Computed values

HSE06 gives an O vacancy with added 2 H near the interface of SiO2 on relaxed Si0.5Ge0.5(001) (in the amorphous SiO$_{2}$, 0.0 Å away from interface 1) (remark: one site in one model; one charge is only metastable; the passivant doesn't stay bonded at the defect; this method missed its lab check) a (+2/0) charge transition level above the VBM of Si$_{0.5}$Ge$_{0.5}$ of -1.46 eV and a (+1/0) charge transition level above the VBM of Si$_{0.5}$Ge$_{0.5}$ of -2.97 eV.